Computed values

When the interstitial N-N pair in Cu [Fm-3m] (108-site supercell, N–N distance 4.37 Å, no shared host neighbors, each N coordinated by 6 Cu) is calculated with r²SCAN, the V_rel(pair) − ΣV_rel(isolated defects) is -0.2 Å³, the greatest distance moved by a host atom is 0.14 angstrom, the QTAIM atomic charge q(N) is -1.20 e and the nearest N–Cu separation is 1.91 angstrom.